- silicon on the gallium site near the Al₂O₃/Al₀.₂₅Ga₀.₇₅N(0001) interface, 3.4 Å into the Al0.25Ga0.75N from interface 1, the Ga face, (0001), of Al0.25Ga0.75N against Al2O3: r2SCAN (remark: one site in one model; shallow levels aren't counted) charge state stable throughout the band gap of Al₀.₂₅Ga₀.₇₅N 1 e
- Mg on Ga's site with added H near the interface of Si3N4 on the polar faces of Al0.25Ga0.75N, 3.1 Å into the Al0.25Ga0.75N from interface 1, the metal face, (0001), of Al0.25Ga0.75N against Si3N4: r2SCAN (remark: one site in one model; shallow levels aren't counted; its depth differs with its charge) charge state stable throughout the band gap of Al₀.₂₅Ga₀.₇₅N 0.00 e